Computed values

r2SCAN+rVV10 predicts that the (11-2) surface of Sr2SiS4 (P21/m) has a surface formation energy of 0.57 J m⁻². DFT-r2SCAN gives a (103) slab of Gd₄Co₃Ga₁₆ (P4/mmm, no. 123) a surface formation energy of 1.30 J m⁻². DFT (LDA) predicts that a (101̄1) slab of CdTi₃N₂ (P6₃/mmc, no. 194) has a surface formation energy of 2.12 J m⁻². r2SCAN+rVV10 predicts that a (130) slab of GeI₂Cl (C2/m, no. 12) has a surface formation energy of 0.11 J m⁻². DFT-r2SCAN predicts that the (02-21) surface of SrGe4O9 (P321) has a surface formation energy of 1.12 J m⁻². DFT-r2SCAN gives a (001) slab of La₅Cu₄As₄O₄Cl₂ (I4/mmm, no. 139) a surface formation energy of 0.23 J m⁻². DFT-r2SCAN predicts that a (100) slab of CaSb₂O₆ (P4₂/mnm, no. 136) has a surface formation energy of 1.02 J m⁻². DFT-r2SCAN predicts that a (101) slab of Ni₃IrSi₄ (Pm, no. 6) (no spin) has a surface formation energy of 2.06 J m⁻². r2SCAN+rVV10 gives a (311) slab of Zr₅S₂ (C2/c, no. 15) a surface formation energy of 1.76 J m⁻². DFT-r2SCAN predicts that a (110) slab of CsBeAsO₄ (Pna2₁, no. 33) has a surface formation energy of 0.38 J m⁻². DFT-r2SCAN gives a (0001) slab of SmGeO (R3̄m, no. 166) a surface formation energy of 0.99 J m⁻². DFT-r2SCAN gives a (100) slab of RbTl₃(IO₃)₆ (P1̄, no. 2) a surface formation energy of 0.31 J m⁻². DFT-r2SCAN predicts that the (111) surface of W24Mo7Ge (Fm-3m) has a surface formation energy of 3.34 J m⁻². r2SCAN+rVV10 predicts that a (201) slab of Y₃CuSn₂ (Pnma, no. 62) has a surface formation energy of 1.34 J m⁻². DFT-r2SCAN predicts that a (112̄2) slab of LaNi₂Rh₃ (P6/mmm, no. 191) (no spin) has a surface formation energy of 2.10 J m⁻². DFT-r2SCAN predicts that a (211) slab of RuSi₂ (Cmce, no. 64) has a surface formation energy of 1.90 J m⁻².